| compound | symmetry | system | method | V/N [A^3/atom] |
|---|---|---|---|---|
| Zn2SSe | P3m1, no. 156 | +1.5% biaxial strain parallel to (0001) | Stillinger-Weber (force field) | 21.7 |